Computed values

We ran HSEsol on tetragonal ordered Mg$_{0.2}$Zn$_{0.8}$Te (space group I$\bar{4}$) and found that its calculated E$_{g}$ is 2.42 eV.
When Ti3SnO7 (space group P21/m) is calculated with DD-r2SCANH with spin-orbit coupling, the calculated E$_{g}$ is 2.79 eV.